compound	system	method	remark	result
the aqueous cleavage of the Si-H bond of Si(SiH3)3-H (a cluster model of silicon) by HF	4 further explicit waters, etchant at 1 mol/L, associative path	r2SCAN-D4/SMD//B3LYP-D4	this method missed its lab check; the vibrations don't confirm a saddle	free energy of TS1 with respect to the isolated reactants at 25 °C (Si–F formation with 2 H transfers) 85.7 kJ mol⁻¹
aqueous cleavage of the Ge-O bond of Ge(GeH3)3-OH (a cluster model of germanium) by HF2⁻	3 extra explicit H2O, [etchant] = 1 M, associative pathway	ωB97M-V/C-PCM//B3LYP-D4	this method missed its lab check; no saddle was found, so a constrained structure stands in for it; in ωB97M-V/SMD it lies below a neighboring minimum, so is no barrier from that side	ΔG_TS1 relative to the sum of the isolated reactants (Ge–F bond making, T = 25 °C) 35.5 kJ mol⁻¹
aqueous cleavage of the Al-O bond of [Al(OH)3-OSi(OH)3]⁻ (a cluster model of a silicate of Al) by H2O2 (keeping its O-O bond)	pathway with the entering group first bound to the metal, at 1 M etchant with 3 more explicit waters	ωB97M-V/C-PCM//B3LYP-D4	this method missed its lab check; includes the metal's uptake of water; the metal may hold too few waters; forms with a further bridge, which can be much lower, were left out	ΔG_TS1 referenced to the separate reactants (Al–O bond making and H transfer, T = 25 °C) 51.5 kJ mol⁻¹
aqueous oxidation of the Si-Si bond of SiH(NH2)2-SiH3 (a cluster model of silicon-rich nitride) by H2O2	3 more waters included explicitly, 1 mol dm⁻³ etchant, oxidation proceeds stepwise	LC-ωPBE-D3(BJ)/SMD//B3LYP-D4	this method missed its lab check; no saddle was found, so a constrained structure stands in for it	ΔG_TS1 relative to the sum of the isolated reactants (Si–O bond making, T = 25 °C) 57.1 kJ mol⁻¹
reaction Si(GeH3)(OH)2-GeH3 + HF + HCl (aq, Si-Ge cleavage, SiGe cluster model)	3 additional explicit water molecules, 1 M preassociated etchant, associative pathway	r2SCAN-D4/SMD//B3LYP-D4	this method missed its lab check	ΔG_TS1 referenced to the separate reactants (Si–F bond making and H transfer, T = 25 °C) 54.5 kJ mol⁻¹; relative Gibbs energy of intermediate 1 (adduct, 25 °C, separated reactants = 0) 23.1 kJ mol⁻¹; ΔG(IM2) relative to isolated reactants (adduct, T = 25 °C) 50.6 kJ mol⁻¹; TS3 free energy vs. free reactants (Si-Ge bond rupture, 25 °C) 72.0 kJ mol⁻¹; G(Int3) − G(separated reactants) at 25 °C (Int3: bond cleaved, new group on the centre) 52.0 kJ mol⁻¹
Ge–Ge bond scission by HF2⁻ in water for the germanium model cluster GeH2(GeH3)–GeH3	1 M etchant, +6 explicit H2O, direct reaction, no adduct formed	PBE0-D3(BJ)/SMD//B3LYP-D4	this method missed its lab check; no saddle was found, so a constrained structure stands in for it	Gibbs energy of the first transition state relative to the separated reactants, Ge-F forms, Ge-Ge breaks and 2 H transfers, 25 °C 155.9 kJ mol⁻¹
Si-C bond rupture in the SiF3-CH2OH model cluster by HF2⁻(aq), representing a pristine or plasma-processed low-k film	3 extra explicit H2O, [etchant] = 1 M, associative pathway	PBE0-D3(BJ)/SMD//B3LYP-D4	this method missed its lab check; no saddle was found, so a constrained structure stands in for it; in ωB97M-V/SMD it lies below a neighboring minimum, so is no barrier from that side	ΔG_TS1 relative to the sum of the isolated reactants (Si–F bond making, T = 25 °C) 23.7 kJ mol⁻¹
Si–O bond rupture on acid hydrolysis of Si(OH)3-OH with H3O⁺ in aqueous medium	+1 explicit H2O, [etchant] = 1 M, associative route	DLPNO-CCSD(T)/CBS//B3LYP-D4 plus ωB97M-V/SMD solvation	this method missed its lab check; in ωB97M-V/SMD it lies below a neighboring minimum, so is no barrier from that side; with so few waters the separated reactants lie too high, so the etchant seems too reactive	ΔG_TS1 referenced to the separate reactants (Si–O bond making and H transfer, T = 25 °C) 57.2 kJ mol⁻¹; Gibbs free energy ΔG at 25 °C of the second transition state, in which the Si–O bond breaks and H is transferred, referenced to infinitely separated reactants 58.6 kJ mol⁻¹
breaking of the Si-N bond of the SiN_x model cluster SiF3-NHSiF3 by the HF/H3O⁺ pair in water	3 additional explicit water molecules, 1 M preassociated etchant, associative pathway	ωB97M-V/C-PCM//B3LYP-D4	this method missed its lab check; in ωB97M-V/SMD it lies below a neighboring minimum, so is no barrier from that side	ΔG_TS1 referenced to the separate reactants (Si–F bond making and H transfer, T = 25 °C) 51.6 kJ mol⁻¹